DFT results

r²SCAN predicts that interstitial H near the Si(001)/Si$_3$N$_4$ interface (8.5 Å into the Si from interface 1, bonded to 2 Si at charge +1, bonded to 1 Si at charge -1) (remark: one site in one model; shallow levels aren't counted) has a q(E$_F$ = E$_{VBM}$), Si of 1 e and a stable charge state at the Si CBM of -1 e.